Calculated properties

r2SCAN meta-GGA gives a Sn-for-Si substitution adjacent to a Si-site vacancy in α-quartz O2Si (μ_tot(q = -2) = 0 μB, μ_tot(q = -3) = 1 μB) (remark: the same atoms are lower as another defect; a lower electronic state was found; it has rearranged away from the named sites; one charge is never the lowest (negative U); an unsure charge correction; one vibration describes it poorly; from an extrapolated curve; such values missed their lab check) a Huang–Rhys factor on the q = -3 potential energy surface, starting from the q = -2 structure of 46.